DFT results

| Formula | Symmetry | System | Method | Substitution energy E_sub [eV] |
|---|---|---|---|---|
| hexagonal silica | P6₃22 | silicon-site antimony, 1 in 12 | DFT (PBEsol) | 6.49 |
| HP-clinoenstatite magnesium metasilicate | - | magnesium-site gallium (site 1 of 2), 1 in 12 | r²SCAN+D3(BJ)-ATM | 5.37 |